Computed values

Q: What does PBE0-D3(BJ) give for the gas-phase reaction PdCp(allyl) + H2O → Pd(allyl)(OH) + CpH (remark: not checked against measurements; the saddle lies below the separated products; the barrier from the reactants' complex may be much higher)?
A: The apparent enthalpy barrier of the single step at 298 K, relative to infinitely separated reactants is 60.6 kJ/mol and the single-step activation entropy from isolated reactants at T = 298 K, p = 1 bar is -153 J/(mol K).